First-principles data

Crystal, Space group, Case, experiment, Theory, Remark, Result
GeV3O9, P4/ncc, -, -, r2SCAN+U, -, bulk modulus B 19 GPa
quadruple perovskite LaCu3Cr4O12, -, -, -, r2SCAN+U, -, E 312 GPa
Ni5O8, R-3m, -, -, HSE06, -, HSE06 Young's modulus 196 GPa; modulus of rigidity from HSE06 78 GPa; bulk modulus 133.7 GPa
CaMo2O4, Fd-3m, -, -, r2SCAN+U, -, bulk modulus B 148 GPa
pyrite-type RuS2, Pa-3, -, smallest direct gap = 1.85 eV, G0W0@HSE06, -, lowest direct QP gap from one-shot GW starting from HSE06 1.72 eV; G0W0 offset of the lowest direct gap above the band gap (HSE06 starting point) 0.32 eV
C2H6S2, P2_1/c, -, -, r2SCAN+D4, -, magnetic moment 0.00 μ_B/atom
ScAlO3, Pm-3m, -, -, HSE06, -, calculated E_gap 2.86 eV
Rb3AuPb4, Pmmn, -, -, r2SCAN+rVV10, -, formation energy per atom -0.33 eV per atom
Sr2Sn, Pnma, "light: 638, lifetime: 1, gap: HSE06, bands: semilocal, shift: -0.09", -, "a photovoltaic cell's simulation (drift-diffusion from r2SCAN and HSE06, with an input set by hand)", with an input set by hand, PCE under a 638 nm laser 3.03 %; open-circuit voltage (VOC) at a laser wavelength of 638 nm 0.13 V; short-circuit current density Jsc normalized to laser irradiance at 638 nm 514 mA/W; FF under 638 nm laser irradiation 46 %
Sr3AlN3, P6_3/m, -, -, G0W0@HSE06, -, lowest direct QP gap from one-shot GW starting from HSE06 1.81 eV; G0W0 offset of the lowest direct gap above the band gap (HSE06 starting point) 0.02 eV
(0 1 0)-oriented silver tetrathiophosphate surface, Pmn2_1, -, -, r²SCAN, -, E_vac − E_VBM 5.67 eV
(0001)-oriented Ir3Si2 surface, P-6m2, -, -, r²SCAN, perhaps lowered by a distortion, specific surface energy 0.99 J m⁻²